crystal & system & method & remark & ¹⁷O QCC (C_Q) [MHz] & η$_{Q}$ \\
\hline
amorphous InGaZnO4 of low density (5.53 g/cm³) & O atom (bonded to 3 In and 1 Zn; 2.49 Å from the defect) at an O vacancy (charge +2; the missing O was bonded to 3 In and 1 Ga; nearest metals In at 1.7 Å, Ga at 2.5 Å, In at 2.5 Å, In at 2.6 Å and Zn at 3.0 Å) & r2SCAN & such values missed their lab check; a learned potential made the glass; includes a lasting rearrangement of the glass & 3.46 & 0.64 \\